Calculated properties

substitutional C on the Si site near the interface of nitrided SiO2 on 4H-SiC(11-20), 2.3 Å into the 4H-SiC from interface 1, at a site bonded to 3 C + 1 N by HSE06 (remark: one site in one model; one charge is only metastable; this method missed its lab check) => transition level above valence band of 4H-SiC (-1/-2) 3.36 eV, transition level below conduction band of 4H-SiC (-1/-2) -0.23 eV, transition level above valence band of amorphous SiO2 (-1/-2) 5.90 eV, transition level below conduction band of amorphous SiO2 (-1/-2) 1.58 eV